Compound	Symmetry	Case	Method	Remark	Result
gaseous MoMe(CO)2	-	name: dicarbonyl(methyl)molybdenum	ωB97M-V//ωB97X-D3(BJ)	-	change in the cation's energy on relaxing from the neutral's geometry -0.40 eV
gas-phase ligand exchange Nb(N(CH3)2)5 + AlH3 → NbH(N(CH3)2)4 + AlH2(N(CH3)2)	-	-	ωB97M-V//ωB97X-D3(BJ)	not checked against measurements	reaction enthalpy at 298 K -39.7 kJ/mol; Gibbs energy of reaction at 100 °C and 1 bar -58.6 kJ/mol; Gibbs energy of reaction at 200 °C and 1 bar -63.0 kJ/mol; Gibbs energy of reaction at 300 °C and 1 bar -67.2 kJ/mol; Gibbs energy of reaction at 400 °C and 1 bar -71.2 kJ/mol
α-Al$_2$O$_3$	R-3c	Mg$_{\mathrm{Al}}$–H$_{\mathrm{i}}$, charge +2, spin 1, about C1 symmetry, nucleus: O with 4 Al at 1.87 to 2.02 Å, 2.48 Å from the atom with the most spin	HSE06 hybrid DFT	-	net p spin on the atom (in its PAW sphere) 0.115 electrons
Pbcn-phase HfO$_2$ with Mg substituting 6.25% of the cations, compensated by O vacancies at 3.12% of O sites	-	stress-free, Hf$_{30}$Mg$_2$O$_{62}$ SQS supercell, one configuration	HSE06 on r²SCAN+rVV10 geometries	not checked against measurements	theoretical band gap (counting any defect levels) 5.5 eV
non-crystalline HfO$_2$ with 6.7 F atoms per square nanometre	-	reaction Hf* + 4 F* + PMe3(g) → Hf vacancy + HfF4(PMe3)(g) at a top Hf atom (originally bonded to 5 F and 1 O), 1.19 nm² surface cell	r²SCAN+rVV10	not checked against measurements; one patch of a glass that a learned potential made; the surface is metastable, as it has a lower form	overall reaction energy per atom removed 3.32 eV
the gas-phase dissociative ionization e⁻ + SiMe3(CH2Ph) → SiMe2(CH2Ph) + CH3⁺ + 2 e⁻	-	-	B2GP-PLYP-D3(BJ)//ωB97X-D3(BJ)	not checked against measurements	thermochemical threshold energy at 0 K 13.61 eV
F⁻ production by DEA to gas-phase ZrF$_4$(AsH$_3$) with ZrF$_3$(AsH$_3$) as the neutral fragment	-	-	r²SCAN-D4//ωB97X-D3(BJ)	not checked against measurements	thermochemical threshold energy at 0 K 3.40 eV
uncovered (0001) face of ruthenium	-	O atom (in O3Ru; bonded to Ru, and to 2 Ru of the surface) of the adsorbed product of the step RuO4 → RuO3* + O*, adsorbate coverage of 0.99 per nm²	PBEsol ΔSCF on r²SCAN+rVV10 geometries	not checked against measurements; the product may have lower forms	core-level O 1s binding-energy shift (relative to O bonded to Ru in gaseous RuO4, after adding the adsorbate-free surface's work function) -4.03 eV
monoclinic ZrO$_2$	-	La$_{\mathrm{Zr}}$ defect, charge 0, spin 1/2, about C1 symmetry, nucleus: O with 2 Zr at 2.05 to 2.12 Å, 1 O at 2.10 Å and 1 La at 2.37 Å, with the most spin	r²SCAN on HSE06 geometries	a lower, rearranged state exists; in a test radical the isotropic part was over 25% off the all-electron value	isotropic ¹⁷O hyperfine coupling a -77.7 MHz; axial ¹⁷O hyperfine coupling b (A∥ = a + 2b) -76.4 MHz
amorphous In-Zn oxide (In:Zn = 5:1)	-	In atom (bonded to 6 O; 3.74 Å from the defect) at interstitial H (charge -1; as a hydroxyl; nearest metals Zn at 2.4 Å, Zn at 2.5 Å, In at 2.7 Å, In at 2.7 Å and In at 3.5 Å)	HSE06 on r²SCAN geometries	such values missed their lab check, which had only other elements; a learned potential made the glass; it may ionize in a larger cell; metals trap two of the electrons, and in HSE06 such forms are almost never as stable as charge +1; includes a lasting rearrangement of the glass	quadrupole coupling C_Q of ¹¹⁵In 181 MHz
amorphous indium gallium zinc oxide with an atomic ratio of In:Ga:Zn = 2:1:3	-	O atom (bonded to 1 In, 1 Ga and 1 Zn at 1.92 to 2.10 Å), defect-free, melt-quenched sample 1	LAK on r²SCAN geometries	such values missed their lab check; a learned potential made the glass	quadrupole coupling C_Q of ¹⁷O -3.19 MHz
low-density amorphous structure of InGaZnO$_4$ at 4.75 grams per cubic centimetre	-	O atom (bonded to 3 In; 2.85 Å from the defect) at interstitial H (charge -1; as H on metal; nearest metals Ga at 1.6 Å, In at 2.2 Å, Zn at 3.5 Å, Zn at 3.8 Å and In at 4.0 Å)	r2SCAN meta-GGA	not checked against measurements; a learned potential made the glass; usually not the lowest form at this charge; without the cell's charged background, about 0.2 eV higher per unit of positive charge; with the core hole its sign may differ	initial-state O 1s binding-energy shift (relative to its element's mean in the defect-free film) -0.54 eV; initial-state O 1s binding-energy shift (relative to the same atom without the defect) -0.18 eV
clean (111) facet of Pt	-	(benzene)(1,3-cyclohexadiene)ruthenium adsorbed, 1.07 nm² supercell	rev-vdW-DF2//r²SCAN+rVV10	this method missed its lab check on desorption; a lower, reacted state exists; its electronic state is in doubt	molecular adsorption energy (negative if bound) -1.38 eV
gas-phase dissociative attachment (e + MoCl$_2$(OH) → OH + MoCl$_2$⁻)	-	-	PBE0-D3(BJ)//ωB97X-D3(BJ)	not checked against measurements	thermochemical threshold energy at 0 K 1.80 eV
NH$_3$* on Al-terminated Al$_3$Ti(110)	-	-	RPBE//rev-vdW-DF2	the same calculation in rev-vdW-DF2 missed its lab check	adsorption energy (negative if bound) -0.51 eV
RhSi	P2$_1$3	Si$_{\mathrm{i}}$ defect	r2SCAN meta-GGA	this method missed its lab check on diffusion in compounds; its lowest form is Si on Rh's site plus Rh interstitial	migration barrier 0.72 eV; activation energy of diffusion, formation plus migration (stoichiometric crystal at 300 °C) 5.63 eV; migration barrier counted from the lowest metastable state on its path 0.09 eV
AlN constrained to the flat-layered hexagonal structure with B (16.7% of total cations) segregated to every second cation layer along [0001]	-	fully relaxed Al$_{40}$B$_8$N$_{48}$ supercell	HSE06 on r²SCAN+rVV10 geometries	not checked against measurements	highest filled level relative to the wurtzite phase's (aligned at the anions) 0.32 eV; lowest empty level relative to the wurtzite phase's (aligned at the anions) -0.26 eV
otherwise clean silicon (001)-(2×1) surface	-	reaction SiH2Cl* → SiHCl* + H* (decomposition of an adsorbed fragment; the group's H moves to a surface Si atom that is three or more bonds from its site, and its Si atom bonds to a surface Si atom that is two bonds from its site) at the two atoms of one dimer (Si-SiH2Cl and Si-Cl), 2.36 nm² surface cell	RPBE//r²SCAN+rVV10	r2SCAN+rVV10 missed its lab check on barriers; a bare dimer is flat rather than buckled in some state; a spin crossing wasn't calculated	activation barrier 1.16 eV; reverse barrier 1.38 eV
antipolar Pbca phase of ZrO$_2$ with 6.25% C substitution on the cation sublattice	-	stress-free, Zr$_{30}$C$_2$O$_{64}$ SQS supercell, one configuration	r²SCAN+rVV10	not checked against measurements	energy relative to the polar Pca21 phase -3.9 meV per formula unit
gas-phase fragmentation of the CrO$_2$H$_2$⁻ anion to CrO$_2$H⁻ and atomic hydrogen	-	-	ωB97M-V//ωB97X-D3(BJ)	not checked against measurements; unsure, as CCSD(T) disagrees; the double hybrid and the other functionals disagree	dissociation energy at 0 K 2.30 eV
gaseous Ta(SiH3)(CH3)2Cl2	-	-	ωB97X-D3(BJ)	-	dipole moment 2.18 D
H-transfer step from adsorbed CH$_3$CH(CH$_3$)OH to the Rh(111) surface, CH$_3$CH(CH$_3$)OH* → CH$_3$CH(CH$_3$)O* + H*	-	-	rev-vdW-DF2	this method missed its lab check	activation barrier from the adsorbed reactant 0.79 eV; energy of the transition state relative to the gas-phase reactant -0.03 eV
gaseous ScCp2(nPr)	-	-	PBE0-D3(BJ)	-	shortest Sc-C distance (centre to ligand) 2.210 Å; longest Sc-C distance (centre to ligand) 2.490 Å; intrinsic atomic orbital charge on the central Sc 1.24 e; Bader charge on the central Sc 1.78 e
N on O's site in amorphous Ga-Zn oxide (Ga:Zn = 1:2)	-	at an O site originally bonded to Ga at 1.85 Å, Zn at 1.97 Å, Zn at 2.02 Å, Zn at 2.12 Å	HSE06 (relaxed in HSE06)	a learned potential made the glass; not checked against measurements, and a related check on crystals missed; the RPA puts such levels lower in energy; one site in one model	transition level below conduction band (+1/-1) 1.17 eV
amorphous oxide of In and Ga in the atomic ratio 1:1	-	O atom (bonded to 2 In and 1 Ga; 2.86 Å from the defect) at an O vacancy holding one H (charge -1; as H on metal; the missing O was bonded to 3 In; nearest metals In at 1.6 Å, In at 2.1 Å, Ga at 3.1 Å, In at 3.5 Å and In at 3.6 Å)	HSE06 on r²SCAN geometries	such values missed their lab check; a learned potential made the glass; it may ionize in a larger cell; metals trap two of the electrons, and in HSE06 such forms are almost never as stable as charge +1	quadrupole coupling C_Q of ¹⁷O 5.19 MHz
polar orthorhombic (Pca21) ZrO2 with Gd on 3.12% of the cation sites and F on 1.56% of the anion sites	-	stress-free, one quasi-random Zr31GdO63F cell, uniform polarization reversal with the polar and spacer layers swapping roles	DFT (PBEsol)	the same calculation in r2SCAN+rVV10 missed its lab check; real films switch at far lower fields	intrinsic coercive field from the path's steepest slope (forward) 10.8 MV/cm; intrinsic coercive field from the path's steepest slope (backward) 8.1 MV/cm
amorphous SiO2 with 4.1 OH per nm²	-	HfI4 adsorbed on a full inhibitor layer of butylphosphonic acid (bound by BuPO3H2 + OH* → PC4H10O3* + H2O; 3.4 per nm²), 1.45 nm² cell, gas at 10 Pa	transition-state theory on ωB97M-V//r²SCAN+rVV10	not checked against measurements; one patch of a glass that a learned potential made; the slab has a lower form; with estimated vibrations	log10 of the equilibrium fractional coverage by the intact molecule, ignoring reactions (250 °C) 0.0
ZrO$_2$:Gd (Pca2₁, 12.5% cation-site substitution, 3.12% of O sites vacant for charge balance)	-	(001) film, equibiaxial strain 0%, one SQS realization, cell contents Zr$_{28}$Gd$_4$O$_{62}$	DFT (PBEsol)	not checked against measurements; a more distorted form of the stress-free polar phase is lower	mean static permittivity (at fixed strain) 27.6; static permittivity normal to the film (at fixed strain) 33.0; mean optical permittivity 5.31; static permittivity along the long axis a (at fixed strain) 22.0; static permittivity along b (at fixed strain) 27.9; static permittivity along the polar axis c (at fixed strain) 33.0
amorphous TiO2 with 4.1 OH per nm²	-	reaction Ru(tmm)(CO)3 → Ru(tmm)(CO)2* + CO (Ru(tmm)(CO)3 = tricarbonyl(trimethylenemethane)ruthenium) at a full inhibitor layer of acetylacetone (enol) (bound by Hacac + OH* → C5H7O2* + H2O; 2.0 per nm²), less one molecule per cell,, 1.46 nm² cell	rev-vdW-DF2//r²SCAN+rVV10	not checked against measurements; one patch of a glass that a learned potential made	reaction energy (from the separated reactants to the adsorbed products) 0.56 eV; reaction energy (from the separated reactants to the separated products) 0.78 eV
isolated neutral Zr–Tc atom pair	-	lowest potential curve found, separated-atom asymptote set to zero	scalar-relativistic MP2	not checked against measurements; less sure, as one determinant describes the pair poorly	interaction energy (0.45 Å apart) 3501.8 eV; interaction energy (0.5 Å apart) 2512.1 eV
the aqueous cleavage of the Si-H bond of SiH(SiH3)2-H (a cluster model of silicon) by water	-	1 further explicit water, in pure water, direct path with no adduct	LC-ωPBE-D3(BJ)/SMD//B3LYP-D4	this method missed its lab check	Gibbs energy barrier at 25 °C (largest rise from the reactants or any minimum reached first) 167.8 kJ/mol; log10 of the Eyring rate per bond in s⁻¹ (25 °C, in pure water) -16.6
gas-phase reaction AlMe2(OAc) → AlMe2 + OAc	-	-	a collision-limit estimate on ωB97M(2)//PBE0-D3(BJ)	not checked against measurements	log10 of an upper bound on the high-pressure rate constant in s⁻¹ (200 °C) -45.2; log10 of an upper bound on the high-pressure rate constant in s⁻¹ (300 °C) -33.9; log10 of an upper bound on the high-pressure rate constant in s⁻¹ (400 °C) -26.0